First-principles data

Sc6MoSb2 (space group P-62m) | r²SCAN | D(EF) 0.40 per eV per atom
RhNbO4 (space group P2/c) | r²SCAN | electron effective mass me* at 2° to [10−1] 0.76 m_0 | electron effective mass along [010] 0.93 m_0 | electron effective mass me* at 9° to [101] 1.5 m_0
CeF8K2Rb (space group No. 119) | HSE06 | theoretical energy band gap 0.20 eV
C32H28Cl2CuN4O2 (space group P-1) | r2SCAN+rVV10 | principal EFG component Vzz at the Cu site -10.1 ×10²¹ V/m² | EFG asymmetry (Cu) 0.06 | size of the Cu NMR quadrupolar coupling CQ 53.7 MHz | position of the highest-frequency peak in the copper NQR spectrum 26.9 MHz | principal EFG component Vzz at the O site -13.8 ×10²¹ V/m² | EFG asymmetry (O) 0.14
In2Pt3SnY3 (space group No. 38) | r²SCAN | interband contribution to ε2 at 0.5 eV 27 | interband contribution to ε2 at 0.75 eV 17 | interband contribution to ε2 at 1 eV 15 | interband contribution to ε2 at 1.25 eV 16 | interband contribution to ε2 at 1.5 eV 21 | interband contribution to ε2 at 2 eV 19
BaLa5In4 (space group P4/mmm) | r²SCAN | absorption cross section per unit volume of a small sphere in water from 400 to 700 nm 21 μm²/μm³ | absorption cross section per unit volume of a small sphere in water from 700 to 1350 nm 4.6 μm²/μm³
Pr2CoPtO6 (space group P21/c) | r2SCAN+U | electron effective mass for density of states calculations 3.8 m_0 | conduction band effective density of states Nc at 300 K 1.9e+20 cm^-3 | energy of the next same-spin conduction band above the lowest conduction band 0.00 eV | hole effective mass mp* 2.1 m_0 | DOS effective mass m*_DOS (holes) 2.2 m_0 | effective DOS Nv (T = 300 K) 8e+19 cm^-3
BiGaAlSe4 (space group P4/nnc) | r2SCAN+rVV10 | formation energy -0.74 eV/atom
Mg3Au4Ga (space group P4/mmm) | r²SCAN | principal EFG component Vzz at the Ga site 1.61 ×10²¹ V/m² | EFG asymmetry (Ga) 0.00 | size of the Ga NMR quadrupolar coupling CQ 6.67 MHz | position of the highest-frequency peak in the gallium NQR spectrum 3.34 MHz
Y2RhPd3Ga4 (space group P-4m2) | r²SCAN | average Bader volume per Y atom 16.0 Å³ | average Bader volume per Rh atom 20.7 Å³ | average Bader volume per Pd atom 22.0 Å³ | average Bader volume per Ga atom 15.6 Å³
CaCuSn3 (space group Cmmm) | r²SCAN | unscreened Drude plasma energy 4.44 eV | minimum unscreened plasma energy over polarizations 2.38 eV | lowest plasmon frequency 12.69 eV | plasmonic figure of merit −ε′/ε″ at 633 nm 0.07 | absorptance averaged over the solar spectrum in the opaque limit 36 % | light transmittance τv of a 10 nm layer 20 %
NiSiSr (space group No. 14) | r²SCAN | stiffness coefficient c11 81.4 GPa | stiffness coefficient c12 25.4 GPa | stiffness coefficient c13 40.8 GPa | stiffness coefficient c22 75.2 GPa | stiffness coefficient c23 45.4 GPa | stiffness coefficient c33 111 GPa